Simulation summary

* largely disordered Al3Mg on amorphous ZrO2 with 7 O/nm² between them: DFT (r2SCAN) (remark: a learned potential made the glass) vacuum work function of the separated metal slab 3.992 eV
* Pt3Mo on top of amorphous HfO2: DFT (r2SCAN) (remark: a learned potential made the glass) vacuum work function of the separated metal slab 4.889 eV, work of separation W_sep without relaxation 1.799 J/m2
* crystalline V3NbC4 on amorphous HfO2 with 2 O/nm² between them: DFT (r2SCAN) (remark: a learned potential made the glass) vacuum work function of the separated metal slab 5.309 eV, work of separation W_sep without relaxation 2.373 J/m2
* Sc3Ni on amorphous HfO2: DFT (r2SCAN) (remark: a learned potential made the glass) vacuum work function of the separated metal slab 3.158 eV, work of separation W_sep without relaxation 3.924 J/m2
* crystalline Nb3TaC4 on top of amorphous HfO2: DFT (r2SCAN) (remark: a learned potential made the glass) vacuum work function of the separated metal slab 3.649 eV, work of separation W_sep without relaxation 1.681 J/m2
* Nb3Cu on top of amorphous HfO2: DFT (r2SCAN) (remark: a learned potential made the glass) vacuum work function of the separated metal slab 3.892 eV, work of separation W_sep without relaxation 2.710 J/m2
* BiLu on amorphous ZrO2: DFT (r2SCAN) (remark: a learned potential made the glass) vacuum work function of the separated metal slab 3.383 eV, work of separation W_sep without relaxation 2.541 J/m2
* CoPb on top of amorphous ZrO2: DFT (r2SCAN) (remark: a learned potential made the glass) vacuum work function of the separated metal slab 3.919 eV, work of separation W_sep without relaxation 0.200 J/m2
* crystalline Os3Ru on top of amorphous ZrO2, with 4.5 interfacial O atoms per nm²: DFT (r2SCAN) (remark: a learned potential made the glass) vacuum work function of the separated metal slab 6.041 eV, work of separation W_sep without relaxation 2.173 J/m2
* crystalline MgTa on top of amorphous HfSiO4, with 2 interfacial O atoms per nm²: DFT (r2SCAN) (remark: a learned potential made the glass) vacuum work function of the separated metal slab 3.641 eV, work of separation W_sep without relaxation 2.332 J/m2
* crystalline Tc3Ni on top of amorphous Al2O3, with 7 interfacial O atoms per nm²: DFT (r2SCAN) (remark: a learned potential made the glass) vacuum work function of the separated metal slab 5.586 eV, work of separation W_sep without relaxation 1.856 J/m2
* crystalline VWN2 on top of amorphous HfSiO4, with 7 interfacial O atoms per nm²: DFT (r2SCAN) (remark: a learned potential made the glass) vacuum work function of the separated metal slab 6.233 eV
* Al3W on amorphous HfO2: DFT (r2SCAN) (remark: a learned potential made the glass) vacuum work function of the separated metal slab 4.215 eV, work of separation W_sep without relaxation 2.052 J/m2
* crystalline IrNb on top of amorphous Al2O3, with 7 interfacial O atoms per nm²: DFT (r2SCAN) (remark: a learned potential made the glass) vacuum work function of the separated metal slab 4.892 eV, work of separation W_sep without relaxation 2.574 J/m2
* crystalline Ti3Tl on top of amorphous ZrO2: DFT (r2SCAN) (remark: a learned potential made the glass) vacuum work function of the separated metal slab 3.611 eV, work of separation W_sep without relaxation 4.381 J/m2
* crystalline WYC2 on top of amorphous Al2O3: DFT (r2SCAN) (remark: a learned potential made the glass) vacuum work function of the separated metal slab 3.509 eV, work of separation W_sep without relaxation 3.176 J/m2
* crystalline Zr3HfC4 on amorphous HfO2 with 7 O/nm² between them: DFT (r2SCAN) (remark: a learned potential made the glass) vacuum work function of the separated metal slab 4.972 eV
* Tl3Ni on top of amorphous ZrO2: DFT (r2SCAN) (remark: a learned potential made the glass) vacuum work function of the separated metal slab 3.511 eV, work of separation W_sep without relaxation 0.311 J/m2
* Os3Ta on amorphous HfO2: DFT (r2SCAN) (remark: a learned potential made the glass) vacuum work function of the separated metal slab 4.486 eV, work of separation W_sep without relaxation 2.676 J/m2
* crystalline AlTa on top of amorphous Al2O3: DFT (r2SCAN) (remark: a learned potential made the glass) vacuum work function of the separated metal slab 4.287 eV, work of separation W_sep without relaxation 2.568 J/m2
* crystalline W3ZrN4 on amorphous HfO2: DFT (r2SCAN) (remark: a learned potential made the glass) vacuum work function of the separated metal slab 4.520 eV, work of separation W_sep without relaxation 1.710 J/m2
* crystalline RuTa on top of amorphous HfSiO4: DFT (r2SCAN) (remark: a learned potential made the glass) vacuum work function of the separated metal slab 4.398 eV, work of separation W_sep without relaxation 2.380 J/m2
* largely disordered LaPt on top of amorphous Al2O3, with 2 interfacial O atoms per nm²: DFT (r2SCAN) (remark: a learned potential made the glass) vacuum work function of the separated metal slab 2.709 eV, work of separation W_sep without relaxation 2.951 J/m2
* largely disordered LaPt on top of amorphous HfO2, with 7 interfacial O atoms per nm²: DFT (r2SCAN) (remark: a learned potential made the glass) vacuum work function of the separated metal slab 3.371 eV